| Crystal | Space group | System | Functional | Remark | Result |
|---|---|---|---|---|---|
| orthorhombic La4As2TeS | Imma, #74 | - | AM05 | - | average DOS within approximately ±0.4 eV of the Fermi level 0.442 states/eV per atom |
| rhombohedral InGa4As3Sb2 | R3m, #160 | Ga-site Pb (next to 3 As and 1 Sb), 1 in 12 | DFT-r2SCAN | - | average DOS within approximately ±0.4 eV of the Fermi level 0.096 states/eV per atom |
| cubic GeP2 (germanium diphosphide) | Pa-3, #205 | - | TASK | - | average DOS within approximately ±0.4 eV of the Fermi level 0.198 states/eV per atom |
| hexagonal Ti3Se4 | P6_3/m, #176 | Se-site I (4-fold site), 1 in 16 | DFT (LDA) | - | average DOS within approximately ±0.4 eV of the Fermi level 0.647 states/eV per atom |
| tetragonal CaZn6Ge2 | P4/mmm, #123 | - | DFT-HSE06 | - | average DOS within approximately ±0.4 eV of the Fermi level 0.218 states/eV per atom |
| rhombohedral Ca2Pd3Zn | R-3m, #166 | neutral Ca monovacancy, 24-atom cell | LAK | - | average DOS within approximately ±0.4 eV of the Fermi level 0.325 states/eV per atom |
| tetragonal MnNiN2 | I-42d, #122 | Ni-site Zn, 1 in 8 | DFT-r2SCAN | - | average DOS within approximately ±0.4 eV of the Fermi level 0.665 states/eV per atom |
| HfTaSSe3 | P3m1 | - | HSE06+D3(BJ) | - | average DOS within approximately ±0.4 eV of the Fermi level 0.287 states/eV per atom |
| orthorhombic Ca5Pd2Ge | Fmmm, #69 | - | SCAN+rVV10 | - | average DOS within approximately ±0.4 eV of the Fermi level 0.492 states/eV per atom |
| cubic NiSn2 | Fm-3m, #225 | - | WC | doubtful | average DOS within approximately ±0.4 eV of the Fermi level 0.379 states/eV per atom |
| Ta2NbGa2 | P4/mbm | Hf substituting for Ta, 1 in 12 | DFT-HSE06 | - | average DOS within approximately ±0.4 eV of the Fermi level 0.304 states/eV per atom |
| tetragonal Ti2Nb2CN3 | P4/mmm, #123 | neutral C antisite on the N site (next to 2 Nb and 4 Ti), 32-atom cell | DFT-PBEsol | - | average DOS within approximately ±0.4 eV of the Fermi level 0.402 states/eV per atom |
| RbUCuS3 | Cmcm | - | DFT-PBEsol | - | average DOS within approximately ±0.4 eV of the Fermi level 0.964 states/eV per atom; spin polarisation near the Fermi level 96.91 %; highest spin magnetic moment among all atomic sites 1.770 μ_B |
| trigonal Ca3YAl8 | P3m1, #156 | - | DFT-r2SCAN | - | average DOS within approximately ±0.4 eV of the Fermi level 0.488 states/eV per atom |
| tetragonal VNi2Al3 | P4/mmm, #123 | - | vdW-DF2 | - | average DOS within approximately ±0.4 eV of the Fermi level 0.558 states/eV per atom |
| Ag2Al | P2/m | Hg substituting for Ag (next to 10 Ag and 2 Al), 1 in 16 | OFR2 | - | average DOS within approximately ±0.4 eV of the Fermi level 0.256 states/eV per atom |
| orthorhombic V3WMn4 | Pmmm, #47 | - | DFT-r2SCAN | - | average DOS within approximately ±0.4 eV of the Fermi level 0.587 states/eV per atom |
| hexagonal Y5NiPb3 | P6_3/mcm, #193 | Ni-site Co, 1 in 4 | DFT-r2SCAN | - | average DOS within approximately ±0.4 eV of the Fermi level 0.631 states/eV per atom |
| trigonal NbSn4S6Se4 | P3m1, #156 | Se-site P (site 3 of 4), 1 in 12 | rVV10 | - | average DOS within approximately ±0.4 eV of the Fermi level 0.321 states/eV per atom |
| tetragonal NiAl2O4 (nickel aluminate) | I4_1/amd, #141 | - | DFT-r2SCAN | doubtful: this method may have relaxed the cell to another structure than the given one | average DOS within approximately ±0.4 eV of the Fermi level 0.125 states/eV per atom; highest spin magnetic moment among all atomic sites 1.642 μ_B |
| tetragonal NbWMo6 | P4/mmm, #123 | neutral Mo antisite on the Nb site, 32-atom cell | DFT-PBEsol | - | average DOS within approximately ±0.4 eV of the Fermi level 0.552 states/eV per atom |
| Ba2SrFeO6 | I4/m | S substituting for O (site 1 of 2), 1 in 24 | DFT-HSE06 | - | average DOS within approximately ±0.4 eV of the Fermi level 0.111 states/eV per atom; spin polarisation near the Fermi level -96.98 %; net spin magnetic moment per cell 16 μ_B; highest spin magnetic moment among all atomic sites 2.649 μ_B |
| cubic Mg7Sb | Fm-3m, #225 | Mg-site Mn (next to 12 Mg), 1 in 28 | DFT-PBEsol | - | average DOS within approximately ±0.4 eV of the Fermi level 0.441 states/eV per atom; spin polarisation near the Fermi level -11.34 %; net spin magnetic moment per cell 3.56 μ_B; highest spin magnetic moment among all atomic sites 3.605 μ_B |
| CoPt2Cu4 | P1 | - | optB88-vdW | - | average DOS within approximately ±0.4 eV of the Fermi level 0.749 states/eV per atom; spin polarisation near the Fermi level -51.78 %; highest spin magnetic moment among all atomic sites 1.657 μ_B |
| trigonal IrAg2CuAl4 | P3m1, #156 | neutral Ag antisite on the Al site (next to 3 Ir), 32-atom cell | DFT (LDA) | - | average DOS within approximately ±0.4 eV of the Fermi level 0.266 states/eV per atom |
| orthorhombic Sr5Ag2In | Fmmm, #69 | - | DFT-PBEsol | - | average DOS within approximately ±0.4 eV of the Fermi level 0.807 states/eV per atom |
| trigonal Mg3La3Ir2Au | P31m, #157 | - | DFT-r2SCAN | - | average DOS within approximately ±0.4 eV of the Fermi level 0.632 states/eV per atom |
| orthorhombic Sr2RhPd3In4 | C222, #21 | - | mBEEF | - | average DOS within approximately ±0.4 eV of the Fermi level 0.489 states/eV per atom |
| L21 MnCo2Al | - | - | DFT (LDA) | - | average DOS within approximately ±0.4 eV of the Fermi level 0.727 states/eV per atom; spin polarisation near the Fermi level 74.91 %; highest spin magnetic moment among all atomic sites 2.459 μ_B |
| CdPtRh2O6 | Cmmm | - | DFT-HSE06 | - | average DOS within approximately ±0.4 eV of the Fermi level 0.281 states/eV per atom |
| tetragonal MgZr2Ti | P4/mmm, #123 | neutral Ti self-interstitial, 36-atom cell | DFT-PBEsol | - | average DOS within approximately ±0.4 eV of the Fermi level 0.960 states/eV per atom |
| HfPdGe | P63mc | - | BEEF-vdW | - | average DOS within approximately ±0.4 eV of the Fermi level 0.285 states/eV per atom |